Calculated properties

When substitutional Ge at the Nb site 1.2 Å below the Si-terminated NbSi2(10-12) surface (germanium relaxes away from the ideal site) is calculated with RPBE on rescaled rev-vdW-DF2 geometries (remark: the same calculation in rev-vdW-DF2 missed its lab check on pure metals), the substitution energy (Ge taken from solid Ge, Nb returned to solid Nb) is 2.18 eV and the segregation energy (from the like site 4.1 Å deep, negative if this site is favored) is -2.12 eV.
We ran BEEF-vdW on rescaled rev-vdW-DF2 geometries on the RhAl(110) slab with one Mo atom substituted at the Al site 4.3 Å below its Al/Rh-terminated surface (remark: the same calculation in rev-vdW-DF2 missed its lab check on pure metals) and found that its substitution energy (Mo taken from solid Mo, Al returned to solid Al) is 3.47 eV.